At the RPBE level, Zn diffusion along the (21-31) twin boundary in hcp Ru (remark: the same calculation in r2SCAN missed its lab check) shows an activation energy including any defect formation (along [-12-1-3]) of 2.36 eV, an activation energy including any defect formation (in the plane, perpendicular to [-12-1-3]) of 2.70 eV, an activation energy in the easiest direction minus the bulk's of -2.04 eV and an activation energy in the easiest direction minus the bulk's, plus the segregation energy of -2.61 eV.